{"compound": "Sc11Te12Se6", "space_group": "C2/m", "method": "r2SCAN+rVV10", "ρ [g/cm^3]": 5.09, "E_coh [eV/atom]": 4.65, "density of states at the Fermi energy [per eV per atom]": 0.322}
{"compound": "AlY4LiSi2", "space_group": "#140", "method": "GGA-PBEsol", "ρ [g/cm^3]": 3.95, "E_hull (compound itself excluded from the hull) [meV per atom]": 43, "density of states at the Fermi energy [per eV per atom]": 0.79}
{"compound": "Ta6Li5Se12", "space_group": "#162", "method": "r²SCAN", "ρ [g/cm^3]": 7.90, "E_hull (compound itself excluded from the hull) [meV per atom]": 36, "E_coh [eV/atom]": 4.84, "density of states at the Fermi energy [per eV per atom]": 0.20}
{"compound": "BiSn2Pt3Hf2Lu", "space_group": "#36", "method": "r²SCAN", "ρ [g/cm^3]": 13.51, "E_hull (compound itself excluded from the hull) [meV per atom]": 246, "E_coh [eV/atom]": 5.61, "density of states at the Fermi energy [per eV per atom]": 0.12}